cubic CsGeI3 in Pm-3m
functional: r²SCAN
hole effective mass (harmonic mean over directions): 0.051 m_0
polycrystalline shear modulus in the Voigt-Reuss-Hill approximation: 12.85 GPa
aggregate Young's modulus Y (VRH): 31.89 GPa
elastic stiffness coefficient c11: 44.07 GPa
elastic stiffness coefficient c12: 8.71 GPa

Cd2B2O5 in P-1
functional: PBE+D3
remark: doubtful
hole effective mass (harmonic mean over directions): 4.481 m_0

Sr2ZrPbO6 in Amm2
functional: GGA-PBEsol
hole effective mass (harmonic mean over directions): 1.082 m_0

SnSi6C7 in R3m, (0001) in-plane biaxial strain of +3%, no out-of-plane cell relaxation
functional: r²SCAN
hole effective mass (harmonic mean over directions): 0.621 m_0
strain energy: 32.27 meV/atom
direction-averaged in-plane stress σip (positive for tension): 14.63 GPa

RbCsPtI6 in F-43m
functional: GGA-PBE
remark: doubtful
hole effective mass (harmonic mean over directions): 0.755 m_0

h-BN in P63/mmc, -3% biaxial strain in the (0001) plane
functional: r2SCAN+rVV10
remark: doubtful
hole effective mass (harmonic mean over directions): 0.972 m_0

Cu3In2GaO6 in C2/m
functional: GGA-PBEsol
remark: doubtful
hole effective mass (harmonic mean over directions): 2.793 m_0

Al3PAsSb in P3m1
functional: LDA
hole effective mass (harmonic mean over directions): 0.252 m_0
polycrystalline shear modulus in the Voigt-Reuss-Hill approximation: 40.04 GPa
aggregate Young's modulus Y (VRH): 100.9 GPa
elastic stiffness coefficient c11: 130.2 GPa
elastic stiffness coefficient c12: 42.71 GPa

CaCo2Se4 in Fd-3m
functional: PBEsol+U
hole effective mass (harmonic mean over directions): 1.335 m_0

K5LiSe3 in P-62m
functional: GGA-PBEsol
remark: doubtful
hole effective mass (harmonic mean over directions): 2.434 m_0

CsHgAs3O6 in R3
functional: TPSS
hole effective mass (harmonic mean over directions): 0.948 m_0

edgarbaileyite (Hg6Si2O7), -0.5% [010] uniaxial strain
functional: GGA-PBE
hole effective mass (harmonic mean over directions): 0.677 m_0